DFT results

InGa5PSb5 [P3m1], Si substituting for Ga (site 1 of 5), 1 in 20
functional: r²SCAN+D3(BJ)
remark: doubtful: it includes the strain energy of another functional's geometry
energy of substitution: 1.34 eV

ordered Cd₀.₈₇₅Hg₀.₁₂₅Se₀.₈₇₅Te₀.₁₂₅ [P3m1]
functional: r2SCAN
calculated largest gap near EF: 0.201 eV
calculated energy gap between occupied and unoccupied states: 0.201 eV

Zr₃NbCu₂ [P4/mmm], neutral Nb monovacancy, 24-atom cell, μi = μi(pure element)
functional: SOGGA11
remark: doubtful: it includes the strain energy of another functional's geometry
E_form: 0.72 eV

Cu2Sb-type manganese aluminum germanide
functional: PBEsol+DMFT
largest persistent d-electron local moment in the paramagnet: 1.794 Bohr magnetons
largest equal-time local magnetic moment of any d shell: 2.481 Bohr magnetons

ordered AlP₀.₂Sb₀.₈ [I4̄], neutral Al monovacancy (next to 4 Sb), supercell of 40 atoms
functional: r2SCAN
average outward displacement of the defect's nearest neighbors: -0.252 angstrom
maximum change in position of a host atom: 0.266 angstrom

zinc-blende mercury selenide, Co-for-Hg substitution, 6.25% Co doping
functional: r2SCAN
cell length a: 6.140 angstrom
average bond length at the dopant site (4 nearest neighbors): 2.424 angstrom
per-atom volume change ΔV/V0: -2.109 %

niobium pentoxide [P1̄], Ge-for-Nb substitution, site fraction 1/8
functional: r²SCAN+D3(BJ)
calculated largest gap near EF: 1.444 eV
calculated energy gap between occupied and unoccupied states: 1.444 eV
experimental value: Nb2O5 (phase not stated): band gap = 3.4 eV (n-type)

ordered Sn₀.₂₅Ge₀.₇₅Se₂ [C2]
functional: MACE-MPA-0 (machine-learned potential)
ΔEf: -0.28 eV/atom

ordered Sn₀.₅Ge₀.₅Se₀.₁₂₅S₀.₁₂₅Te₀.₇₅ [Pm]
functional: LDA
average volume per atom: 26.6 Å^3/atom

CuCdGaS₃ [Cm]
functional: HSE06
average volume per atom: 21.0 Å^3/atom

rock-salt indium nitride, Bi-for-In substitution, site fraction 1/16
functional: HSE06
remark: doubtful: it includes the strain energy of another functional's geometry
energy of substitution: 1.99 eV

SnHg₃S₄ [I4̄2m]
functional: PET-OMat-S (machine-learned potential)
lowest Γ-point phonon frequency excluding acoustic modes (imaginary reported as negative): 20.64 cm^-1

Ca₂SnSe₄ [Pbam], (0 1 0) surface, 5.8 Å thin film
functional: r²SCAN+SOC
E_vac − E_CBM: 4.04 eV

Sc₅Ge₃ [Fmmm], neutral Ge monovacancy (9-fold site), supercell of 32 atoms
functional: r²SCAN+D3(BJ)-ATM
average DOS within approximately ±0.4 eV of the Fermi level: 0.994 states/eV per atom

MgZr3Pt2PdAl2 [Amm2], (010) surface, 6.2 Å film
functional: r2SCAN
WF: 3.66 eV

MgZrSb [P4/nmm]
functional: r²SCAN+rVV10
average DOS within approximately ±0.2 eV of the Fermi level: 0.276 states/eV per atom

Sr₂PtZn [P2₁/m], (0 1 0) surface, 8.8 Å thin film
functional: r2SCAN
WF: 2.73 eV

Sc₃Pd₁₂In [P4/mmm]
functional: PBEsol
average DOS within approximately ±0.4 eV of the Fermi level: 0.701 states/eV per atom
polycrystalline shear modulus in the Voigt-Reuss-Hill approximation: 63.48 GPa
polycrystalline Young's modulus (Hill): 169.3 GPa
C11: 218.2 GPa
C12: 144.2 GPa
C13: 145.8 GPa

Ba2InReO6 [Fm-3m], Pd substituting for In, 1 in 4
functional: r2SCAN
average DOS within approximately ±0.4 eV of the Fermi level: 0.179 states/eV per atom
degree of spin polarisation around EF: 91.01 %
cell spin magnetic moment: 5 Bohr magnetons
highest spin moment of any atom: 1.235 Bohr magnetons

MgZn₂S₂Se [Imm2], (0 1 0) surface, 11.8 Å thin film
functional: PBEsol
calculated band-gap energy: 2.13 eV

V₆Ga₂C [I4/mmm]
functional: r2SCAN
cell length a: 5.750 angstrom
lattice constant c: 6.926 angstrom

MgMoF₆ [C2/m], S-for-F substitution (site 1 of 2), site fraction 1/24
functional: rVV10
energy of substitution: 3.73 eV

FePd₂Ni₅ [I4/mmm], neutral Pd monovacancy, 32-atom cell, μi = μi(pure element)
functional: optPBE-vdW
remark: doubtful: it includes the strain energy of another functional's geometry
E_form: 0.84 eV

YZrN₂ [R3̄m], Hf-for-Zr substitution, site fraction 1/7
functional: PBEsol
average DOS within approximately ±0.4 eV of the Fermi level: 0.218 states/eV per atom